Calculations on beryllium interstitial in amorphous TaB2 (starting positions at the largest voids, after relaxation, mean over sites) with PBEsol on r2SCAN geometries (remark: not checked against measurements; a learned potential made the glass) yield a solution energy (against bulk Be) of -0.29 eV.
With RPBE on r2SCAN geometries, we obtain for K_Al in Al3Sc (scandium trialuminide) (space group Pm-3m, #221) (rich limits from the elemental reference phases or the onset of spontaneous vacancy formation, neglecting secondary compound phases) (remark: not checked against measurements) a solution energy (Al-rich, K from bulk K) of 4.22 eV and a solution energy (Sc-rich, K from bulk K) of 3.64 eV.
With rev-vdW-DF2 on r2SCAN+rVV10 geometries, we obtain for one Kr atom in vitreous Ta2O5 (deepest energy well in a single cell, centered 2.58 Å from the closest atom of the undisturbed matrix, with a closest contact of 2.81 Å between Kr and O) (remark: not checked against measurements; a learned potential made the glass) a solution energy (from the free gas, negative if bound) of 0.58 eV.
With r2SCAN+rVV10 on r2SCAN geometries, we obtain for cobalt interstitial in amorphous Y2Si2O7 (total charge -1, E_F halfway between the band edges, sample mean over cells with the metal at each cell's lowest-energy site) (remark: not checked against measurements; a learned potential made the glass; the glass settled further in some cells) a solution energy (against bulk Co) of 3.67 eV and a solution energy (against a free Co atom) of -1.22 eV.
With optB86b-vdW on r2SCAN geometries, we obtain for Pd_Ta in TaSi2 (tantalum disilicide) (space group P6222, #180) (rich limits from the elemental reference phases or the onset of spontaneous vacancy formation, neglecting secondary compound phases) (remark: not checked against measurements) a solution energy (Ta-rich, Pd from bulk Pd) of 1.84 eV and a solution energy (Si-rich, Pd from bulk Pd) of 0.48 eV.
With DD-PBE0 on r2SCAN geometries, we obtain for gold interstitial in amorphous HfSiO4 (total cell charge 0, mean over cells of the lowest-energy site) (remark: not checked against measurements; a learned potential made the glass) a solution energy (against a free Au atom) of -0.22 eV.
Calculations on Ni on Ir's site in IrSi (space group Pnma) with DFT (r2SCAN) (remark: not checked against measurements) yield a solution energy (against bulk Ni and bulk Ir) of 0.18 eV.
With optB86b-vdW on r2SCAN geometries, we obtain for Zr_Mo in MoC (molybdenum monocarbide) (space group P-6m2, #187) (remark: not checked against measurements) a solution energy (against bulk Zr and bulk Mo) of 0.75 eV.